ordered Hf₀.₇₅Zr₀.₂₅S₁.₂₅Te₀.₇₅ (space group P3m1, trigonal), biaxially strained by +0.8% in the (0001) plane
functional: sX-LDA
computed band-gap energy: 0.00 eV

Ta₁₅Ru (space group Pm3̄m, cubic), under 10 GPa
functional: DFT-PBEsol
computed band-gap energy: 0.00 eV

CoNi2Si3 (space group P4/mmm)
functional: OFR2
computed band-gap energy: 0.00 eV

In₃AlNP₃ (space group P3m1, trigonal)
functional: B1WC
computed band-gap energy: 0.15 eV

NaLi2Rh3Se6 (space group R-3), on the lattice of NaLi2Rh3S6
functional: optB88-vdW
computed band-gap energy: 0.57 eV

Si₆CSn₄Ge (space group P1, triclinic), biaxially strained by -1% in the (010) plane
functional: DFT (LDA)
computed band-gap energy: 0.00 eV

C₁₈H₁₆N₂O₄ (space group P1̄, triclinic)
functional: HISS
computed band-gap energy: 3.74 eV

Ca₂HgC₃N₆ (space group C2/m, monoclinic), lattice fixed to that of Cd₂HgC₃N₆
functional: DFT-r2SCAN
computed band-gap energy: 2.07 eV